Rh3Pd (100) (I4/mmm, no. 139), 7.6 Å slab by LDA (remark: doubtful: it includes the strain energy of another functional's geometry) => surface formation energy 2.79 J/m2